{"formula": "tetragonal LaRh2Si2N", "sg": "I4/mmm", "xc": "linear response in PBEsol", "EPC constant λ": 0.52}
{"formula": "hexagonal LaPd2Ga3", "sg": "P6/mmm", "xc": "linear response in PBEsol", "EPC constant λ": 0.53}
{"formula": "rhombohedral Zr2AsP", "sg": "R-3m", "xc": "linear response in PBEsol", "EPC constant λ": 0.46}
{"formula": "orthorhombic Li4Sr3Sb4", "sg": "Immm", "xc": "linear response in PBEsol", "EPC constant λ": 0.19}
{"formula": "CaPdH2", "sg": "P4/mmm", "xc": "linear response in r²SCAN", "EPC constant λ": 0.40}
{"formula": "cubic BaPdSi", "sg": "P2_13", "xc": "linear response in PBEsol", "EPC constant λ": 0.18}
{"formula": "L12 HfAl3", "sg": "Pm-3m", "xc": "linear response in PBEsol", "EPC constant λ": 0.36}
{"formula": "SrAu2GaSi", "sg": "P4/nmm", "xc": "linear response in PBEsol", "EPC constant λ": 0.59}
{"formula": "tetragonal La4Th", "sg": "I4/mmm", "xc": "linear response in PBEsol", "EPC constant λ": 1.67}
{"formula": "Nb3Si2", "sg": "P4/mbm", "xc": "linear response in PBEsol", "EPC constant λ": 0.67}
{"formula": "cubic Li2PdP", "sg": "F-43m", "xc": "linear response in r²SCAN", "EPC constant λ": 0.89}
{"formula": "hexagonal BaCaAl2Si2", "sg": "P-6m2", "xc": "linear response in PBEsol", "EPC constant λ": 0.47}
{"formula": "rhombohedral YTaC2", "sg": "R-3m", "xc": "linear response in PBEsol", "EPC constant λ": 0.27}
{"formula": "NiAs-type CuSn", "sg": "P63/mmc", "xc": "linear response in PBEsol", "EPC constant λ": 0.32}
{"formula": "tetragonal CaPtSi3", "sg": "I4mm", "xc": "linear response in r²SCAN", "EPC constant λ": 0.51}
{"formula": "TiNb3CuGe", "sg": "C2", "xc": "linear response in PBEsol", "EPC constant λ": 0.41}
{"formula": "cubic Ra2AuHg", "sg": "Fm-3m", "xc": "linear response in PBEsol", "EPC constant λ": 0.72}
{"formula": "hexagonal Ta3Re3Si2B", "sg": "P-62m", "xc": "linear response in PBEsol", "EPC constant λ": 0.60}
{"formula": "Li2MgGa", "sg": "F-43m", "xc": "linear response in r²SCAN", "EPC constant λ": 0.36}
{"formula": "cubic BaNbO3", "xc": "linear response in r²SCAN", "EPC constant λ": 0.20}
{"formula": "tetragonal RbIr2As2", "sg": "I4/mmm", "xc": "linear response in r²SCAN", "EPC constant λ": 0.29}
{"formula": "monoclinic CsPtPb", "sg": "P2_1/m", "xc": "linear response in PBEsol", "EPC constant λ": 0.49}
{"formula": "tetragonal BaInSn3", "sg": "I4mm", "xc": "linear response in PBEsol", "EPC constant λ": 0.72}
{"formula": "NbMoTe4", "sg": "Cm", "xc": "linear response in PBEsol", "EPC constant λ": 0.97}
{"formula": "trigonal CaTi2N3", "sg": "P-3m1", "xc": "linear response in PBEsol", "EPC constant λ": 0.65}
{"formula": "BaPd", "sg": "Cmcm", "xc": "linear response in PBEsol", "EPC constant λ": 0.10}
{"formula": "CdIn3", "sg": "Pm-3m", "xc": "linear response in PBEsol", "EPC constant λ": 0.84}
{"formula": "1T-tantalum carbosulfide", "sg": "P-3m1", "xc": "linear response in PBEsol", "EPC constant λ": 0.49}
{"formula": "TiAl3-type TaGa3", "xc": "linear response in r²SCAN", "EPC constant λ": 0.15}
{"formula": "trigonal Ag3O", "sg": "P-31m", "xc": "linear response in r²SCAN", "EPC constant λ": 0.14}
{"formula": "tetragonal ZrGa", "sg": "I4_1/amd", "xc": "linear response in PBEsol", "EPC constant λ": 0.25}
{"formula": "orthorhombic RaAgAu", "sg": "Pmmm", "xc": "linear response in PBEsol", "EPC constant λ": 0.23}